Calculated properties

r²SCAN run on ordered Hg₀.₂₅Zn₀.₇₅S₀.₅Se₀.₅ in P3m1, neutral mercury monovacancy (next to 4 Se), cell size N_atoms = 48 (remark: doubtful) finished: total magnetization of the cell = 0.235 μB, maximum spin magnetic moment on a single atom = 0.049 μB
MS-B86bl run on Ba₄SrAu₂O₈ in I4/mmm, neutral barium self-interstitial, cell size N_atoms = 30 (remark: doubtful: the run may have ended in a false, metastable or unconverged electronic or spin state) finished: total magnetization of the cell = 0.079 μB, maximum spin magnetic moment on a single atom = 0.017 μB
HLE17 run on ordered Ga₀.₅Al₀.₅Sb in C222, neutral antimony monovacancy (site 1 of 2), cell size N_atoms = 24 finished: total magnetization of the cell = 0.922 μB, maximum spin magnetic moment on a single atom = 0.116 μB
r²SCAN run on RbAuCl₄ (rubidium tetrachloroaurate) in C2/c, neutral chlorine monovacancy (2-fold site), cell size N_atoms = 36 finished: total magnetization of the cell = 1 μB, maximum spin magnetic moment on a single atom = 0.359 μB